First-principles data

r2SCAN meta-GGA run on Ga₂ScTi [P4/mmm] finished: 450 nm reflectance = 47 %, 550 nm reflectance = 49 %, 633 nm reflectance = 50 %, 650 nm reflectance = 50 %
HSE06 hybrid DFT run on ordered SrTe₀.₅S₀.₅ [R3̄m] finished: calculated band gap Eg = 2.41 eV